- monoclinic In2GaP2Sb (space group Cm): SevenNet-l3i5 (machine-learned potential) V/N 27 Å³/atom